{"compound": "HfZrO₄", "space_group": "Pc, monoclinic", "system": "fluorine-aluminum pair (F_O–Al_Zr), polar orthorhombic phase, Hf and Zr in alternate (001) planes, charge +1, spin 1/2, on the O site with 2 Hf and 1 Zr at a mean 2.11 Å, about C1 symmetry, nucleus: Zr with 7 O at 2.08 to 2.26 Å, 3.6 Å from the atom with the most spin", "method": "DD-PBE0 on HSE06 geometries", "remark": "a lower, rearranged state exists", "CQ(⁹¹Zr) [MHz]": -16.0, "net spin within the atom's Voronoi cell [electrons]": -0.001}
{"compound": "baddeleyite (ZrO₂)", "system": "nitrogen-lanthanum pair (N_O–La_Zr), charge +1, spin 1/2, on the O site with 3 Zr at a mean 2.09 Å, about C1 symmetry, nucleus: Zr with 7 O at 2.04 to 2.31 Å, 3.15 Å from the atom with the most spin", "method": "DD-PBE0 on HSE06 geometries", "CQ(⁹¹Zr) [MHz]": -37.2, "net spin within the atom's Voronoi cell [electrons]": 0.011}